First-principles data

hydroxylated β-Ga2O3(010), with 5.8 terminal OH and 5.8 bridging OH per nm², reaction O-H* + Sn(NMe2)4 → O-Sn(NMe2)3* + HNMe2 (first ligand exchange), 1.37 nm² cell by RPBE//r2SCAN+rVV10 (remark: r2SCAN+rVV10 missed its lab check on barriers; a lower path may exist; the path ends above the lowest product, and the step's own rise may be far lower) -> overall kinetic barrier (largest E_later − E_earlier over all pairs of states, counting desorption) 1.20 eV
outward migration of hydrogen at the Rh(211) stepped surface, weakest-bound H_ads of 7 per cell (9.9 atoms nm⁻²), starting 2.15–4.3 Å below the surface and ending in the first 2.15 Å below it, both at minimum-energy sites, coadsorbates staying on the surface by rev-vdW-DF2 (remark: not checked against measurements) -> overall activation energy (no ZPE) 0.36 eV, zero-point energy (ZPE) contribution to the activation barrier 0.08 eV, pre-exponential factor k0 of the rate coefficient at 300 °C 5.8e+12 s⁻¹
hydroxylated α-Al2O3(0001), with 15.3 bridging OH per nm², reaction O-H* + SnMe(NMe2)3 → O-SnMe(NMe2)2* + HNMe2 (first ligand exchange), 1.37 nm² cell by rev-vdW-DF2//r2SCAN+rVV10 (remark: r2SCAN+rVV10 missed its lab check on barriers; includes a rearrangement after desorption) -> overall kinetic barrier (largest E_later − E_earlier over all pairs of states, counting desorption) 0.70 eV
outward diffusion of H at the Si-terminated hexagonal MoSi2(10-11) surface, 1.4 H atoms/nm², from its most stable site up to 2.15 Å deep to that on the surface by rev-vdW-DF2 (remark: not checked against measurements) -> overall activation energy (no ZPE) 0.01 eV, zero-point energy (ZPE) contribution to the activation barrier -0.03 eV, pre-exponential factor k0 of the rate coefficient at 300 °C 8.6e+12 s⁻¹
(2×1) Si0.5Ge0.5(100) with one hydrogen atom chemisorbed on each atom of the surface dimers, etch step (*Ge)2(*SiH)Ge• + CF3I(g) → (*Ge)2(*SiH)GeI + CF3(g) (the dangling bond taking I from CF3I), 1.22 nm² supercell by rev-vdW-DF2//r2SCAN+rVV10 (remark: r2SCAN+rVV10 missed its lab check on barriers; no saddle was found; one random arrangement of the alloy; semilocal DFT tends to lower or remove radicals' barriers; the barrier from the intact adsorbed state is unknown) -> overall barrier height (greatest energy of any state above any preceding one, desorption steps included) 0.15 eV
outward S diffusion at RhAl(110) (Al/Rh termination), 1.3 S per nm², outward diffusion, most stable site at 2.15–4.3 Å depth to most stable site on the surface by rev-vdW-DF2 (remark: not checked against measurements; metastable, as a structure with a displaced host atom lies lower; the saddle leads to a state with a displaced host atom) -> overall activation energy (no ZPE) 0.10 eV, zero-point energy (ZPE) contribution to the activation barrier -0.03 eV, pre-exponential factor k0 of the rate coefficient at 300 °C 7.8e+12 s⁻¹
ZnF2(110) surface, ligand transfer F* + NbCl5 → Cl* + NbFCl4, which hands Cl to a top Zn atom (originally bonded to 5 F), surface unit cell of 1.65 nm² by HSE06-D3(BJ)//r2SCAN+rVV10 (remark: r2SCAN+rVV10 missed its lab check on barriers; a higher saddle may lie on the way; a lower path may exist; a more strongly bound state lies off this path; the product has a lower form; the saddle may be that of another motion) -> overall barrier height with desorption, max(Ej − Ei) for state j after state i 1.70 eV
outward F diffusion at CoSi2(110) (Co/Si termination), weakest-bound F_ads of 4 per cell (4.9 atoms nm⁻²), starting 2.15–4.3 Å below the surface and ending in the first 2.15 Å below it, both at minimum-energy sites, coadsorbates staying on the surface by RPBE on rescaled rev-vdW-DF2 geometries (remark: not checked against measurements; metastable, as a structure with another adatom moved lies lower) -> overall activation energy (no ZPE) 0.88 eV
β-Si3N4(0001) terminated with 6.0 NH2 and 6.0 NH groups per nm², reaction Hf-N-H* + Si2Cl6 → Hf-N-Si(SiCl3)Cl2* + HCl (next cycle's ligand exchange; following N-H* + HfCl4 → N-HfCl3* + HCl and then N-HfCl3* + NH3 → N-HfCl2(NH2)* + HCl and then N-HfCl2(NH2)* + NH3 → N-HfCl(NH2)2* + HCl and then N-HfCl(NH2)2* + NH3 → N-Hf(NH2)3* + HCl; the grafted Hf is bonded to one N and two NH2 of the surface; SiCl3 = trichlorosilyl), surface cell area 1.50 nm² by ωB97M-V//r2SCAN+rVV10 (remark: r2SCAN+rVV10 missed its lab check on barriers; a higher saddle may lie on the way; a lower path may exist; the path ends above the lowest product, and the step's own rise may be far lower) -> overall kinetic barrier for reaction and desorption (largest cumulative climb between any state and a later one) 1.20 eV
N out-diffusion at Al-terminated NiAl(100), 1.5 N atoms/nm², from the lowest-energy site at a depth of 2.15–4.3 Å to the lowest-energy site within 2.15 Å below the surface by r2SCAN+rVV10 on rescaled rev-vdW-DF2 geometries (remark: not checked against measurements; run without spin, though it may be magnetic) -> overall activation energy (no ZPE) 0.45 eV
inward diffusion of H at the Ti(0001) surface, 1.9 H atoms/nm², from its most stable site up to 2.15 Å deep to that 2.15 to 4.3 Å deep by rev-vdW-DF2 (remark: this method missed its lab check; magnetic, but relaxed without spin) -> overall activation energy (no ZPE) 0.44 eV, zero-point energy (ZPE) contribution to the activation barrier -0.01 eV, pre-exponential factor k0 of the rate coefficient at 300 °C 9.9e+12 s⁻¹
α-AlF3(01-12) at its sixfold-coordinated site, ligand transfer F* + SiBr4 → Br* + SiFBr3, which hands Br to a top Al atom (originally bonded to 6 F), surface unit cell of 1.92 nm² by rev-vdW-DF2//r2SCAN+rVV10 (remark: r2SCAN+rVV10 missed its lab check on barriers; a more strongly bound state lies off this path; the saddle may be that of another motion) -> overall barrier height with desorption, max(Ej − Ei) for state j after state i 0.45 eV
Ru(10-10) bearing 1.1 terrace F per nm², etch step *RuF3 + *F → RuF4(g) (the Ru is an adatom, and takes F from the terrace), surface unit cell of 0.92 nm² by r2SCAN+rVV10 (remark: not checked against measurements; a higher saddle may lie on the way; r2SCAN+rVV10's magnetism here may be an artefact; the open-shell product is less sure) -> overall barrier height with desorption, max(Ej − Ei) for state j after state i 5.42 eV
RuAl(110) with 9.0 F per nm² on its terrace, etch step *RuF3 + *F → RuF4(g) (the Ru is an adatom, and takes F from the terrace), 1.00 nm² cell by RPBE//r2SCAN+rVV10 (remark: not checked against measurements; a structure isn't fully relaxed; includes a rearrangement of the surface; its electronic state is in doubt; other bonds change too; r2SCAN+rVV10's magnetism here may be an artefact; the open-shell product is less sure; the saddle may be that of another motion) -> overall barrier height with desorption, max(Ej − Ei) for state j after state i 3.85 eV
H out-diffusion at Al-terminated Al3Ti(110), weakest-bound H_ads of 7 per cell (10.0 atoms nm⁻²), starting 2.15–5 Å below the surface and ending in the first 2.15 Å below it, both at minimum-energy sites, coadsorbates staying on the surface by r2SCAN+rVV10 on rescaled rev-vdW-DF2 geometries (remark: not checked against measurements) -> overall activation energy (no ZPE) 1.07 eV
fluorine ingress at the (110) face of copper, 1.8 F/nm², surface → subsurface (2.15–4.3 Å), most stable sites by BEEF-vdW on rescaled rev-vdW-DF2 geometries (remark: not checked against measurements; has an imaginary mode, so a lower structure may lie near; a whole plane shifted sideways, so it may depend on the slab's size; the saddle leads to a state with a displaced host atom) -> overall activation energy (no ZPE) 3.02 eV